According to DFT (r2SCAN), an O atom (bonded to 3 In and 1 Zn at 1.95 to 2.46 Å) in reduced-density amorphous InGaZnO4 (ρ = 5.53 g cm⁻³) (defect-free, melt-quenched sample 1) (remark: such values missed their lab check; a learned potential made the glass) has a ¹⁷O quadrupolar coupling constant C_Q of 2.55 MHz and an electric field gradient asymmetry parameter of 0.89.